[PBE0-D3(BJ)//ωB97X-D3(BJ)] formation of Mo(OH)Cl4F from MoOCl4 and HF via gas-phase addition (remark: not checked against measurements): reaction enthalpy ΔHr (298 K) = 54.3 kJ mol⁻¹
[r2SCAN+rVV10] bare (110)-oriented molybdenum surface, N atom (in C2H6NSi; bonded to 2 C and Si) of reacted SiH3(NMe2) (split into C2H6NSi (on Mo) and 3 × H (on Mo)), surface concentration Γ = 0.89 nm⁻² (remark: other products may be lower): bond distance R(N–C) = 1.45 Å, bond distance R(N–Si) = 1.70 Å, Δz above the uppermost heavy atom of the adsorbate-free surface = 3.5 Å
[r2SCAN on HSE06 geometries] c-BN, N vacancy paired with B-site Si, charge 0, spin 1, about C3v symmetry, nucleus: N with 3 B at 1.55 to 1.57 Å and 1 Si at 1.85 Å, 1.85 Å from the atom with the most spin, mean of 3 alike: e²Qq/h (¹⁴N) = -1.04 MHz, atomic spin population (Voronoi partitioning) = 0.036 electrons
[rev-vdW-DF2] Sn-for-Cu substitution at the Al-terminated θ-CuAl2(001) ∥ 2L graphene CSL interface, one solute in every 1.08 nm², 3:20 surface cells coincident, 15° twist, graphene lattice strained by 3.5% and -0.4% (remark: not checked against measurements; an idealized interface, with no sites tried inside the graphene): E_seg at the most stable segregation site, relative to a substitutional site in bulk CuAl2 (negative if bound) = -1.00 eV
[DFT-r2SCAN] near-interface carbon interstitial in Al2O3/4H-SiC(0001), 5.4 Å into 4H-SiC from interface 2, C face (000-1) of 4H-SiC against Al2O3, bonded to 1 C + 2 Si at charge +2 and to 4 Si at charge -2 (remark: one site in one model; the defect moves or rebonds away from this site; its depth differs with its charge; the same calculation in HSE06 missed its lab check): thermodynamic transition level ε(-1/-2) relative to the 4H-SiC valence band maximum = 2.29 eV
[r2SCAN on r2SCAN+rVV10 geometries] surface-hydroxylated m-HfO2(-111) (2.3 OH_t and 2.3 OH_br per nm²), adsorbed product of the step O-H* + Sn(NMe2)4 → O-Sn(NMe2)3* + HNMe2, surface concentration Γ = 0.76 nm⁻² (remark: the product may have lower forms): vacuum-level shift upon adsorption (vs. the adsorbate-free surface) = -0.58 eV
[DFT-HSE06] Si vacancy close to the interface of a Si0.5Ge0.5 epilayer pseudomorphically strained to Si(001), Si side of interface 1, 4.8 Å in, site bound to 4 Si (remark: one site in one model; this method missed its lab check): Fermi level position above the Si0.5Ge0.5 VBM where the stable charge state changes between 0 and -1 = 0.23 eV, (0/-1) charge transition level below the CBM of Si0.5Ge0.5 = 0.50 eV, defect level (0/-1) above EV of silicon = 0.74 eV, depth of the (0/-1) transition level below the Si conduction band edge = 0.38 eV, Fermi level position above the Si0.5Ge0.5 VBM where the stable charge state changes between -1 and -2 = 0.32 eV, (-1/-2) charge transition level below the CBM of Si0.5Ge0.5 = 0.41 eV
[r2SCAN+rVV10] Ce-substituted Pbca Hf0.5Zr0.5O2 (antipolar orthorhombic), Ce/(all cations) = 12.5%, Hf14Zr14Ce4O64 SQS supercell, one configuration, matched to the polar phase's (111) plane at 0% biaxial strain, own lowest-energy orientation: effective coordination number around O = 3.4, mean interatomic distance from O to its bonded neighbors = 2.158 Å
[DD-r2SCAN] 4H-SiC (space group P63mc), Mg on Si's site next to interstitial H, on the quasi-cubic site of Si, net spin 2 μB at charge +1 and 1 μB at charge 0, in a metastable form at charge +1: total mass-weighted distortion ΔQ (+1/0) = 0.93 amu^½ Å, max. atomic displacement, +1/0 = 0.15 Å
[HSE06 (partly with r2SCAN force constants) + T-matrix and Boltzmann transport] ZnInGaO4 (space group R3m), Zn-site Al, modeled as ordered, q = +1 defects at 1E20/cm³, no phonon scattering by electrons or holes (remark: the same calculation in r2SCAN missed its lab check on dopants that give free carriers; the real, disordered material conducts heat much less well): mean phonon-defect scattering rate at 1.5 THz (mass perturbation only) = 0.15 ns⁻¹
[r2SCAN-D4//ωB97X-D3(BJ)] SiH2(CH3)2 + AlH3 → SiH3CH3 + AlH2(CH3) (gas-phase ligand exchange) (remark: not checked against measurements): reaction enthalpy ΔHr (298 K) = -3.0 kJ mol⁻¹
[harmonic transition-state theory on optB88-vdW//rev-vdW-DF2] CH3OH* → CH2OH* + H* on Ru(10-15) at a DMBD precoverage of 1.2 nm⁻², 1.69 nm² cell, dmbd: 2,3-dimethylbutadiene (remark: the same calculation in rev-vdW-DF2 missed its lab check on clean surfaces' barriers): log₁₀ of the forward rate constant kf (s⁻¹) at 200 °C = 8.2, log₁₀ of the forward rate constant kf (s⁻¹) at 300 °C = 8.8, log₁₀ of the forward rate constant kf (s⁻¹) at 400 °C = 9.2, base-10 logarithm of the per-site reverse rate constant in s⁻¹ at 300 °C and unit coverages = 4.4